We ran r2SCAN meta-GGA on the (11-20) face of Co3Fe (#166) (4.9 Å film) and found that its calculated VBM–CBM gap is 0.0 eV.

We ran r2SCAN meta-GGA on the Cu_Rh defect in A15 RhCr3 (1 in 8) and found that its ΔE_sub is 0.5 eV.

We ran HSE12s on Cu4Ge2SeS5 (P1) and found that its atomic volume is 19 A^3/atom.

When the neutral Va_Se defect (site 2 of 5) in TaHf4Se10 (#164) (45-atom cell) is calculated with rVV10, the density of states within about 0.4 eV of the Fermi energy is 0.360 states/eV per atom.

When the (100) face of Ni3Ti (#139) (7.1 Å film) is calculated with DFT (PBEsol), the work function Φ is 4.5 eV.

We ran HSE06 hybrid DFT on the (001) face of Ag2Au5 (#15) (11.2 Å film) and found that its density of states within about 0.2 eV of the Fermi energy is 0.234 states/eV per atom.

When the (10-10) surface of Ba2SrAu6 (P6/mmm) (14.3 Å film) is calculated with r2SCAN meta-GGA, the surface energy σ is 0.7 J/m^2.

We ran EAM (force field) on the (010) face of AlAgZr (#63) (8.0 Å film) and found that its surface energy σ is 1.1 J/m^2.

We ran DFT-LDA on the neutral Va_As defect (site 1 of 2) in Ga6PAs5 (#157) (36-atom cell) (remark: doubtful) and found that its total magnetization of the cell is 0.000 Bohr magnetons and its largest atomic spin magnetic moment is 0.000 Bohr magnetons.

When the (001) face of CsBH4 (#216) (3.6 Å film) is calculated with r2SCAN+D3(BJ), the E_vac − E_CBM is 0.6 eV.

We ran optB88-vdW on the (001) face of Pt4Rh3Ru2 (#12) (11.6 Å film) and found that its density of states within about 0.2 eV of the Fermi energy is 1.276 states/eV per atom.

When the (100) face of CoIr2Mn (#119) (5.5 Å film) is calculated with r2SCAN meta-GGA, the net magnetic moment μ is 1.5 Bohr magnetons per atom.